With r²SCAN+D3(BJ), we obtain for Hf3SSe5 (space group R3, No. 146) (under biaxial strain of +1% in the (0001) plane) a strain energy per atom of 2.189 meV/atom and a mean in-plane normal stress in the tension-positive convention of 1.477 GPa. Calculations on SnTaBa2O6 (space group P4/mmm, No. 123) (under biaxial strain of +4.5% in the (001) plane) with PBEsol yield a lattice parameter a of 4.288 Å, a unit-cell parameter c of 16.29 Å, a density of 7.433 g/cm^3, a mean nearest-neighbor separation of 2.233 Å, a minimum first-shell distance around O of 1.922 Å and a longest O bond length in the first coordination shell of 2.159 Å. Calculations on SnNi4Nb (space group F-43m, No. 216) with PET-OMat-S (machine-learned potential) yield a Voigt–Reuss–Hill shear modulus of 47.19 GPa, a polycrystalline Young's modulus (Hill) of 130.1 GPa, an elastic stiffness constant C11 of 219.5 GPa, an elastic stiffness constant C12 of 156.6 GPa, an elastic stiffness constant C44 of 61.96 GPa and a Poisson's ratio from the Hill-averaged bulk and shear moduli of 0.378. With PBE0@PBE, we obtain for Ca3NAs (space group Pm-3m) a calculated smallest valence-to-conduction band gap at the same k-point of 2.398 eV. Calculations on ZrPbO2Se (space group P4mm, No. 99) (under biaxial strain of +2% in the (100) plane, other dimensions fixed) with LDA (remark: doubtful) yield an electron band mass of 0.51 m₀. Calculations on GeSb2S4 (space group R3m) with rev-vdW-DF2 yield a density of 4.532 g/cm^3, a mean nearest-neighbor separation of 2.661 Å, a lattice parameter a of 3.863 Å, a unit-cell parameter c of 37.79 Å and a minimum nearest-neighbour distance for Ge of 2.526 Å. Calculations on Zr2HfSiO8 (space group Cmm2, No. 35) with PBE yield a volume of 12 Å^3/atom. With rev-vdW-DF2, we obtain for WB4 (space group Immm) (+0.75% biaxial strain in the (001) plane) a density of electronic states g(E) within roughly 0.2 eV on either side of the Fermi level of 0.084 states/eV per atom. Calculations on Cs2PdCl6 (space group Fm-3m) with GW (G0W0 from PBE) yield a calculated band gap of 3.8 eV. Calculations on CdZnO2 (space group P4/mmm, No. 123) with PW91 (remark: doubtful: it includes the strain energy of another functional's geometry) yield an E_f of -1.1 eV per atom. With PET-MAD-S 1.6 (machine-learned potential), we obtain for Zr2CN (space group R-3m) (-1% biaxial strain in the (0001) plane) a volume of 12 Å^3/atom. With WC, we obtain for Cd3MgTe4 (space group Amm2, No. 38) an electron band mass of 0.08 m₀.